DFT results

Task: estimate the transition-state theory on rev-vdW-DF2//r2SCAN+rVV10 result for the reaction O-H* + SiMe3Cl → O-SiMe3* + HCl (first ligand exchange) on OH-terminated α-cristobalite SiO2(101), 4.9 single SiOH/nm² (cell cross-section 1.63 nm² parallel to the surface) (remark: r2SCAN+rVV10 missed its lab check on barriers).
Answer: common logarithm of the rate constant in s⁻¹ for the adsorbed reactant to cross the barrier at 300 °C 2.8 and common logarithm of the rate constant in s⁻¹ for the adsorbed reactant to cross the barrier at 400 °C 4.1

Task: estimate the transition-state theory on HSE06-D3(BJ)//r2SCAN+rVV10 result for the reaction Si-H* + Sn(NMe2)4 → Si-Sn(NMe2)3* + HNMe2 (ligand exchange on a hydrogen-ended surface) on Si(100)-(2×1)-H with singly H-terminated dimer atoms (cell cross-section 1.18 nm² parallel to the surface) (remark: not checked against measurements).
Answer: common logarithm of the rate constant in s⁻¹ for the adsorbed reactant to cross the barrier at 100 °C 6.4, common logarithm of the rate constant in s⁻¹ for the adsorbed reactant to cross the barrier at 200 °C 7.8, common logarithm of the rate constant in s⁻¹ for the adsorbed reactant to cross the barrier at 300 °C 8.7 and common logarithm of the rate constant in s⁻¹ for the adsorbed reactant to cross the barrier at 400 °C 9.3

Task: estimate the transition-state theory on ωB97M-V//r2SCAN+rVV10 result for the reaction GeH2(g) + H* → GeH3* (insertion in a surface bond) at a surface Ge atom next to Si on H/Si(001)-(2×1) (cell cross-section 2.36 nm² parallel to the surface) (remark: not checked against measurements).
Answer: common logarithm of the rate constant in s⁻¹ for the adsorbed reactant to cross the barrier at 400 °C 10.7, common logarithm of the rate constant in s⁻¹ for the adsorbed reactant to cross the barrier at 600 °C 11.4, common logarithm of the rate constant in s⁻¹ for the adsorbed reactant to cross the barrier at 800 °C 11.9 and common logarithm of the rate constant in s⁻¹ for the adsorbed reactant to cross the barrier at 1000 °C 12.2